Relaxed structures from a DFT study of a free-standing (-111) film of 6 cation layers cut from monoclinic (P21/c) HfO2; bare, doped with 2 Y for Hf and 1 O vacancy per 44 Å² cell

They can include metastable forms, forms that only their symmetry keeps from distorting, and reference structures, such as a clean host or a free molecule. Many lattices were held, and may come from another functional. Learned potentials proposed many of the starting structures, and made any amorphous part.

A film (22 Hf, 47 O and 2 Y atoms), relaxed in r2SCAN+rVV10:
71
Lattice="6.6928 0 0 3.2212 6.5086 0 0 0 31.9" pbc="T T F"
O 8.479 4.32 7.006
O 5.522 3.473 7.446
O 0.297 0.13 7.559
O 3.38 2.304 7.919
Hf 3.541 4.415 7.896
Hf 5.366 1.529 8.165
O 7.222 6.451 8.177
Hf 7.127 4.397 8.437
Hf 2.076 0.819 8.454
O 7.315 2.261 8.945
O 5.134 5.347 9.157
O 2.357 4.503 9.5
O 5.119 1.827 10.124
O 2.359 1.1 10.503
O 6.867 4.186 10.734
Hf 7.073 2.021 11.045
O 3.414 6.487 11.172
Hf 5.357 5.559 11.28
Hf 8.81 4.929 11.479
O 4.06 4.024 11.623
Hf 3.848 2.005 11.75
O 7.311 6.342 12.04
O 1.89 2.903 12.255
O 5.775 2.121 12.616
O 5.145 6.017 13.29
O 9.046 5.203 13.661
O 3.617 1.786 13.88
Hf 7.071 6.108 14.184
O 6.874 4.081 14.292
Hf 2.12 3.202 14.441
Hf 5.586 2.525 14.613
O 0.83 1.644 14.75
Hf 3.857 6.126 14.868
O 4.094 3.94 15.173
O 5.353 0.523 15.393
O 5.79 6.219 15.777
O 1.917 3.63 16.42
O 5.829 2.815 16.796
O 3.619 5.906 17.015
Hf 3.867 3.726 17.305
O 3.66 1.696 17.445
Hf 5.596 0.807 17.581
Hf 2.365 0.141 17.769
O 7.526 5.763 17.905
Hf 7.316 3.734 18.007
O 0.869 1.552 18.324
O 5.351 4.645 18.542
O 2.569 3.83 18.869
O 5.404 1.204 19.579
O 2.6 0.432 19.974
O 7.088 3.514 20.149
Hf 7.305 1.333 20.488
O 3.679 5.81 20.638
Hf 2.377 4.241 20.835
Hf 5.598 4.932 20.76
O 4.297 3.362 20.986
Hf 4.125 1.352 21.172
O 7.591 5.673 21.39
O 2.103 2.259 21.708
O 6.061 1.483 22.096
O 5.504 5.157 22.824
O 2.552 4.486 22.95
O 3.775 1.039 23.24
Hf 7.48 5.428 23.481
Hf 2.33 2.463 23.83
Y 5.73 1.896 24.253
O 7.249 3.583 24.314
Y 3.958 5.37 24.384
O 1.216 1.013 24.6
O 3.908 3.177 24.894
O 8.672 6.267 24.86

A film (22 Hf, 47 O and 2 Y atoms), relaxed in r2SCAN+rVV10:
71
Lattice="6.6928 0 0 3.2212 6.5086 0 0 0 31.9" pbc="T T F"
O 8.47 4.347 6.998
O 5.51 3.508 7.442
O 0.285 0.176 7.557
Hf 3.528 4.46 7.894
O 3.369 2.36 7.965
O 7.197 6.494 8.129
Hf 5.354 1.568 8.163
Hf 7.114 4.443 8.427
Hf 2.064 0.859 8.456
O 7.305 2.304 8.953
O 5.122 5.388 9.152
O 2.33 4.599 9.485
O 5.117 1.816 10.128
O 2.349 1.121 10.509
O 6.858 4.222 10.73
Hf 7.058 2.054 11.05
O 0.19 0.019 11.237
Hf 5.348 5.586 11.284
Hf 8.8 4.958 11.475
O 4.032 4.047 11.553
Hf 3.844 2.037 11.749
O 7.307 6.368 12.061
O 1.88 2.933 12.253
O 5.753 2.233 12.61
O 5.156 5.913 13.31
O 9.033 5.188 13.673
O 3.619 1.788 13.871
Hf 7.065 6.108 14.196
Hf 2.116 3.185 14.437
O 6.887 4.097 14.47
O 7.485 1.617 14.604
Hf 5.582 2.508 14.64
Hf 3.849 6.121 14.875
O 4.087 3.927 15.209
O 5.344 0.51 15.434
O 5.764 6.403 15.753
O 1.968 3.304 16.451
O 5.803 2.703 16.83
O 3.627 5.855 16.999
Hf 3.847 3.643 17.345
Hf 5.618 0.687 17.677
O 7.467 5.67 17.72
Hf 2.35 0.111 17.767
O 3.759 1.646 17.886
Hf 7.347 3.649 18.001
O 0.808 1.504 18.397
O 5.342 4.617 18.517
O 2.537 3.949 18.825
O 5.684 0.328 19.818
O 2.409 0.268 19.911
O 7.033 3.406 20.095
Hf 0.679 1.304 20.629
Hf 5.582 4.812 20.632
O 4.254 3.442 20.928
Y 2.296 4.508 20.934
Y 4.054 1.274 21.183
O 2.081 2.289 21.781
O 7.06 5.467 21.865
O 4.191 5.957 21.86
O 6.044 1.717 22.152
O 2.411 4.55 23.162
O 3.846 1.096 23.431
Hf 2.374 2.576 23.777
Hf 7.355 5.527 23.937
Hf 3.973 5.637 23.997
Hf 5.766 1.971 24.101
O 1.04 1.128 24.242
O 7.172 3.478 24.301
O 4.194 3.37 24.5
O 5.694 5.584 24.902
O 8.909 6.469 24.877

A film (22 Hf, 47 O and 2 Y atoms), relaxed in r2SCAN+rVV10:
71
Lattice="6.6928 0 0 3.2212 6.5086 0 0 0 31.9" pbc="T T F"
O 8.481 4.374 6.983
O 5.52 3.536 7.427
O 0.295 0.204 7.539
Hf 3.539 4.488 7.879
O 3.379 2.388 7.953
O 3.986 0.013 8.111
Hf 5.363 1.596 8.149
Hf 2.073 0.886 8.44
Hf 7.124 4.471 8.411
O 7.315 2.331 8.937
O 5.132 5.416 9.137
O 2.34 4.628 9.47
O 5.126 1.843 10.114
O 2.358 1.148 10.494
O 6.867 4.248 10.715
Hf 7.069 2.08 11.034
O 0.199 0.046 11.22
Hf 5.357 5.612 11.27
O 4.042 4.072 11.541
Hf 8.809 4.985 11.46
Hf 3.853 2.061 11.735
O 7.316 6.393 12.046
O 1.89 2.96 12.238
O 5.764 2.254 12.596
O 5.164 5.947 13.295
O 9.042 5.218 13.66
O 3.627 1.812 13.857
Hf 7.073 6.135 14.183
Hf 2.128 3.213 14.42
O 6.898 4.122 14.442
O 7.5 1.647 14.602
Hf 5.595 2.536 14.623
Hf 3.855 6.149 14.864
O 4.103 3.952 15.183
O 5.355 0.545 15.418
O 5.767 6.407 15.741
O 1.982 3.362 16.435
O 5.82 2.754 16.83
O 3.627 5.862 16.982
Hf 3.873 3.676 17.314
Hf 2.368 0.125 17.75
Hf 5.6 0.714 17.659
O 7.481 5.671 17.661
O 3.737 1.666 17.752
Hf 7.387 3.671 17.99
O 0.821 1.486 18.333
O 5.346 4.646 18.544
O 2.585 3.992 18.824
O 5.457 0.452 19.811
O 2.621 0.267 19.944
O 7.136 3.493 20.107
Y 0.687 1.275 20.615
Hf 5.649 4.776 20.618
O 4.384 3.209 20.793
Y 2.377 4.399 20.952
Hf 4.083 1.224 21.252
O 2.261 2.248 21.815
O 7.159 5.509 21.837
O 4.263 5.704 21.921
O 5.906 1.555 22.235
O 2.394 4.461 23.215
O 3.793 1.001 23.406
Hf 2.349 2.491 23.816
Hf 7.342 5.447 23.923
Hf 3.962 5.545 24.03
Hf 5.717 1.873 24.163
O 7.116 3.387 24.241
O 1.008 1.035 24.262
O 4.145 3.242 24.588
O 5.687 5.481 24.917
O 8.861 6.383 24.912

A film (22 Hf, 47 O and 2 Y atoms), relaxed in r2SCAN+rVV10:
71
Lattice="6.6928 0 0 3.2212 6.5086 0 0 0 31.8" pbc="T T F"
O 8.513 4.36 6.984
O 5.549 3.53 7.43
O 0.325 0.204 7.543
Hf 3.567 4.489 7.884
O 3.409 2.396 7.991
O 4.005 0.012 8.078
Hf 5.392 1.591 8.152
Hf 2.103 0.883 8.443
Hf 7.154 4.472 8.41
O 7.345 2.33 8.946
O 5.163 5.414 9.14
O 2.359 4.668 9.467
O 5.162 1.8 10.121
O 2.388 1.13 10.499
O 6.899 4.242 10.714
Hf 7.097 2.07 11.041
O 0.237 0.041 11.276
Hf 5.388 5.598 11.274
O 4.063 4.057 11.497
Hf 8.839 4.971 11.468
Hf 3.881 2.052 11.738
O 7.346 6.379 12.069
O 1.92 2.948 12.241
O 5.784 2.297 12.588
O 5.209 5.851 13.313
O 9.073 5.17 13.67
O 3.662 1.794 13.853
Hf 7.106 6.102 14.199
Hf 2.158 3.174 14.449
O 0.819 1.61 14.531
O 6.938 4.102 14.55
Hf 5.62 2.51 14.622
Hf 3.899 6.117 14.858
O 4.127 3.921 15.228
O 5.399 0.51 15.397
O 5.792 6.495 15.739
O 2.033 3.187 16.468
O 5.788 2.638 16.821
O 3.685 5.812 16.982
Hf 3.895 3.626 17.372
O 7.506 5.653 17.547
Hf 5.685 0.652 17.626
Hf 2.389 0.054 17.77
Hf 7.366 3.635 17.99
O 3.829 1.636 18.196
O 0.864 1.484 18.362
O 5.439 4.595 18.459
O 2.513 4.032 18.764
O 5.621 0.285 19.693
O 2.519 0.11 19.939
O 7.139 3.481 20.178
O 4.343 3.334 20.41
Hf 4.073 1.353 20.554
Y 0.653 1.284 20.758
Hf 5.684 4.744 20.838
Y 2.394 4.405 20.881
O 4.002 5.752 21.639
O 2.537 2.134 21.77
O 7.323 5.696 21.851
O 5.393 1.619 22.027
O 5.54 4.191 23.032
O 0.776 1.195 23.25
O 2.546 4.279 23.26
Hf 4.012 5.74 23.647
Hf 2.353 2.32 23.827
Hf 7.35 5.257 23.836
Hf 5.751 2.192 23.883
O 5.816 6.454 24.424
O 5.647 0.007 24.458
O 7.375 3.305 24.685
O 4.043 2.43 24.816

A film (22 Hf, 47 O and 2 Y atoms), relaxed in r2SCAN+rVV10:
71
Lattice="6.6928 0 0 3.2212 6.5086 0 0 0 31.9" pbc="T T F"
O 8.495 4.357 6.977
O 5.533 3.521 7.421
O 0.309 0.19 7.533
Hf 3.552 4.475 7.873
O 3.393 2.376 7.955
Hf 5.376 1.581 8.143
O 7.218 6.508 8.096
Hf 2.087 0.872 8.433
Hf 7.138 4.457 8.404
O 7.328 2.317 8.932
O 5.147 5.402 9.131
O 2.352 4.622 9.463
O 5.141 1.821 10.109
O 2.372 1.131 10.488
O 6.882 4.231 10.708
Hf 7.083 2.063 11.03
O 0.216 0.028 11.222
Hf 5.372 5.595 11.262
O 4.057 4.054 11.528
Hf 8.825 4.965 11.456
Hf 3.866 2.045 11.731
O 7.331 6.375 12.041
O 1.904 2.942 12.235
O 5.777 2.24 12.59
O 5.181 5.919 13.29
O 9.06 5.193 13.657
O 3.64 1.795 13.852
Hf 7.087 6.112 14.174
Hf 2.14 3.191 14.43
O 6.91 4.101 14.436
O 0.82 1.623 14.598
Hf 5.606 2.52 14.616
Hf 3.876 6.124 14.855
O 4.112 3.928 15.199
O 5.366 0.521 15.402
O 5.79 6.386 15.741
O 1.976 3.353 16.443
O 5.845 2.712 16.809
O 3.647 5.86 16.97
Hf 3.876 3.665 17.339
Hf 5.626 0.718 17.605
O 7.502 5.681 17.698
Hf 2.382 0.077 17.757
O 3.742 1.659 17.78
Hf 7.376 3.668 18
O 0.842 1.452 18.372
O 5.39 4.601 18.499
O 2.566 4.048 18.825
O 5.546 0.585 19.746
O 2.516 0.337 19.979
O 7.157 3.286 20.098
Hf 0.671 1.252 20.553
O 4.161 3.156 20.8
Y 5.619 4.701 20.809
Y 2.298 4.235 20.986
Hf 4.097 1.231 21.103
O 7.413 5.711 21.733
O 3.881 5.788 21.844
O 2.068 2.024 21.915
O 6.054 1.723 22.052
O 3.988 1.184 23.231
O 5.802 4.246 23.244
O 8.785 4.231 23.364
Hf 7.288 5.696 23.716
Hf 3.93 5.264 23.844
Hf 5.662 2.243 23.94
Hf 2.337 2.235 23.953
O 2.203 0.023 24.462
O 5.864 0.022 24.468
O 3.977 3.262 24.746
O 7.338 2.44 24.923

A film (22 Hf, 47 O and 2 Y atoms), relaxed in r2SCAN+rVV10:
71
Lattice="6.6928 0 0 3.2212 6.5086 0 0 0 31.8" pbc="T T F"
O 8.492 4.312 6.996
O 5.531 3.476 7.44
O 0.306 0.144 7.556
Hf 3.549 4.43 7.893
O 3.39 2.331 7.972
O 7.215 6.463 8.116
Hf 5.374 1.536 8.161
Hf 7.136 4.412 8.423
Hf 2.085 0.827 8.453
O 7.326 2.273 8.952
O 5.144 5.357 9.151
O 2.349 4.578 9.482
O 5.139 1.773 10.127
O 2.37 1.085 10.507
O 6.879 4.19 10.727
Hf 7.08 2.02 11.048
Hf 5.369 5.551 11.282
O 3.435 6.496 11.251
O 4.051 4.012 11.54
Hf 8.821 4.923 11.476
Hf 3.863 2.003 11.747
O 7.327 6.332 12.066
O 1.901 2.899 12.25
O 5.772 2.214 12.602
O 5.181 5.856 13.315
O 9.056 5.144 13.675
O 3.641 1.752 13.867
Hf 7.086 6.068 14.199
Hf 2.139 3.144 14.447
O 6.91 4.062 14.496
O 0.808 1.576 14.585
Hf 5.602 2.473 14.631
Hf 3.878 6.08 14.875
O 4.11 3.887 15.221
O 5.37 0.47 15.421
O 5.784 6.401 15.758
O 1.994 3.239 16.458
O 5.8 2.641 16.822
O 3.661 5.801 17.004
Hf 3.866 3.593 17.37
Hf 5.653 0.646 17.641
O 7.486 5.632 17.654
Hf 2.372 0.026 17.788
Hf 7.34 3.624 17.998
O 3.802 1.603 18.064
O 0.862 1.492 18.37
O 5.37 4.546 18.529
O 2.523 3.919 18.816
O 5.75 0.277 19.708
O 2.364 0.131 19.936
O 7.052 3.414 20.115
Hf 0.695 1.275 20.563
Hf 5.635 4.76 20.843
Y 4.091 1.33 20.865
O 4.214 3.452 20.874
Y 2.302 4.467 20.9
O 7.306 5.746 21.669
O 2.079 2.157 21.79
O 4.003 5.903 21.834
O 6.083 1.76 21.995
O 5.798 4.302 23.075
O 3.975 1.252 23.204
O 8.803 4.34 23.26
Hf 7.279 5.793 23.665
Hf 5.658 2.299 23.849
Hf 2.356 2.356 23.824
Hf 3.946 5.342 23.821
O 5.87 0.095 24.412
O 2.231 0.038 24.459
O 3.993 3.369 24.667
O 7.355 2.521 24.804

A film (22 Hf, 47 O and 2 Y atoms), relaxed in r2SCAN+rVV10:
71
Lattice="6.6928 0 0 3.2212 6.5086 0 0 0 32.4" pbc="T T F"
O 8.527 4.293 7.021
O 5.54 3.5 7.459
O 0.338 0.171 7.572
Hf 3.568 4.471 7.931
O 7.195 6.498 7.997
Hf 5.39 1.555 8.17
O 3.421 2.392 8.151
Hf 7.149 4.454 8.431
Hf 2.109 0.846 8.494
O 7.339 2.303 8.966
O 5.175 5.389 9.203
O 9.023 4.761 9.48
O 5.186 1.633 10.151
O 2.38 1.083 10.559
O 6.899 4.196 10.73
Hf 7.087 2.024 11.057
Hf 5.377 5.526 11.364
O 3.499 6.505 11.411
O 4.025 3.982 11.456
Hf 8.825 4.966 11.491
Hf 3.924 1.977 11.77
O 7.279 6.305 12.145
O 1.9 2.937 12.28
O 5.801 2.286 12.579
O 5.221 5.49 13.488
O 9.058 5.166 13.644
O 3.602 1.697 13.862
Hf 2.131 3.11 14.322
Hf 7.105 6.046 14.334
O 0.903 1.552 14.717
Y 5.564 2.609 14.756
Hf 3.825 6.064 14.993
O 7.23 4.119 15.096
O 5.36 0.442 15.516
O 3.642 3.865 15.53
O 5.726 6.213 15.88
O 5.705 2.768 17.006
O 3.587 5.881 17.141
O 3.499 1.776 17.533
Hf 3.954 3.772 17.611
Hf 5.557 0.805 17.717
Hf 2.34 0.171 17.894
O 7.479 5.854 17.992
Y 7.27 3.732 18.184
O 0.818 1.473 18.486
O 5.317 4.714 18.767
O 2.597 3.876 19.042
O 5.355 1.26 19.722
O 2.576 0.454 20.109
O 7.077 3.514 20.407
Hf 7.299 1.339 20.617
O 3.617 5.838 20.779
Hf 5.576 4.944 20.926
Hf 2.328 4.293 21.105
O 4.27 3.378 21.203
Hf 4.082 1.33 21.323
O 7.516 5.69 21.646
O 2.114 2.235 21.872
O 6.031 1.512 22.247
O 5.328 5.362 22.892
O 2.547 4.508 23.214
O 3.842 1.087 23.438
Hf 2.385 2.524 23.919
Hf 7.251 5.463 23.947
Hf 5.789 1.817 24.206
O 7.15 3.406 24.186
O 1.08 1.045 24.466
Hf 4.141 5.44 24.493
O 4.163 3.223 24.815
O 8.857 6.38 24.937
O 5.898 5.536 25.379

A film (22 Hf, 47 O and 2 Y atoms), relaxed in r2SCAN+rVV10:
71
Lattice="6.6928 0 0 3.2212 6.5086 0 0 0 32.2" pbc="T T F"
O 8.573 4.226 6.999
O 5.565 3.463 7.404
O 0.376 0.141 7.507
Hf 3.603 4.441 7.919
O 7.207 6.479 7.87
Hf 5.434 1.516 8.109
O 3.467 2.387 8.233
Hf 2.141 0.815 8.422
Hf 7.176 4.428 8.384
O 7.378 2.278 8.918
O 5.219 5.358 9.141
O 9.026 4.86 9.443
O 5.263 1.519 10.082
O 2.356 0.994 10.484
O 6.938 4.137 10.68
Hf 7.132 1.963 11.037
O 4.039 3.968 11.293
Hf 5.438 5.471 11.316
Hf 8.831 4.895 11.461
Hf 3.925 1.973 11.619
O 3.573 6.447 11.704
O 7.343 6.36 11.999
O 1.969 2.883 12.19
O 5.777 2.272 12.463
O 5.546 5.133 13.383
O 3.64 1.713 13.743
O 8.674 4.949 13.713
Hf 7.122 6.245 14.199
Hf 2.271 3.075 14.466
O 0.908 1.702 14.579
Y 5.62 2.642 14.606
Y 3.851 6.047 14.77
O 3.973 3.859 15.293
O 5.343 0.546 15.406
O 5.881 6.146 15.762
O 8.424 3.666 16.353
O 5.767 2.841 16.902
O 3.606 5.913 17.061
O 3.58 1.708 17.391
Hf 3.8 3.749 17.386
Hf 5.562 0.817 17.571
Hf 2.323 0.149 17.766
Hf 7.262 3.759 18.043
O 7.485 5.79 17.963
O 0.829 1.568 18.327
O 5.304 4.662 18.572
O 2.498 3.813 18.921
O 5.347 1.257 19.576
O 2.542 0.454 19.941
O 7.033 3.523 20.189
Hf 7.273 1.35 20.45
O 3.585 5.838 20.572
Hf 5.534 4.94 20.737
Hf 2.292 4.307 20.938
O 4.237 3.383 21.047
Hf 4.056 1.337 21.152
O 7.476 5.686 21.476
O 2.074 2.25 21.701
O 6.005 1.517 22.08
O 5.285 5.387 22.708
O 2.516 4.522 23.049
O 3.809 1.101 23.261
Hf 2.353 2.537 23.749
Hf 7.215 5.476 23.769
Hf 5.754 1.832 24.037
O 7.115 3.419 24.003
O 1.048 1.062 24.306
Hf 4.107 5.456 24.314
O 4.131 3.233 24.642
O 8.82 6.395 24.761
O 5.864 5.545 25.201

A film (22 Hf, 47 O and 2 Y atoms), relaxed in r2SCAN+rVV10:
71
Lattice="6.6928 0 0 3.2212 6.5086 0 0 0 32.5" pbc="T T F"
O 8.546 4.363 7.006
O 5.565 3.558 7.446
O 0.358 0.226 7.563
Hf 3.591 4.525 7.912
O 4.008 0.043 8.021
O 3.441 2.44 8.099
Hf 5.414 1.614 8.157
Hf 7.174 4.506 8.422
Hf 2.131 0.904 8.483
O 7.362 2.359 8.952
O 5.196 5.443 9.187
O 2.363 4.77 9.474
O 5.202 1.735 10.137
O 2.406 1.153 10.544
O 6.918 4.254 10.725
Hf 7.108 2.088 11.046
O 0.288 0.057 11.337
Hf 5.4 5.598 11.341
O 4.062 4.051 11.493
Hf 8.852 5.028 11.478
Hf 3.953 2.039 11.766
O 7.308 6.366 12.112
O 1.931 2.993 12.26
O 5.834 2.311 12.594
O 5.218 5.674 13.455
O 9.08 5.263 13.631
O 3.621 1.739 13.852
Hf 2.142 3.17 14.289
Hf 7.117 6.11 14.301
O 0.946 1.603 14.779
Y 5.586 2.624 14.782
O 7.177 4.16 14.911
Hf 3.854 6.108 14.993
O 3.68 3.907 15.449
O 5.368 0.467 15.559
O 5.754 6.208 15.903
O 5.876 2.78 17.111
O 3.636 5.982 17.184
O 3.612 1.598 17.61
Y 3.856 3.743 17.649
Hf 5.558 0.758 17.734
Hf 2.356 0.104 17.905
O 7.517 5.611 17.92
Hf 7.127 3.691 18.47
O 0.852 1.534 18.591
O 5.367 4.701 18.903
O 2.347 3.811 19.182
O 5.342 1.1 19.79
O 2.54 0.386 20.213
O 6.942 3.418 20.511
Hf 7.272 1.24 20.691
O 3.57 5.753 20.893
Hf 5.5 4.896 21.05
O 4.207 3.296 21.243
Hf 2.266 4.212 21.21
Hf 4.057 1.254 21.389
O 7.456 5.593 21.745
O 2.054 2.175 21.962
O 5.989 1.442 22.326
O 5.267 5.279 23.017
O 2.502 4.432 23.331
O 3.794 1.007 23.508
Hf 2.338 2.441 24.009
Hf 7.196 5.385 24.057
Hf 5.74 1.739 24.287
O 7.1 3.328 24.279
O 1.031 0.964 24.557
Hf 4.085 5.361 24.614
O 4.118 3.132 24.909
O 8.8 6.311 25.039
O 5.848 5.458 25.494
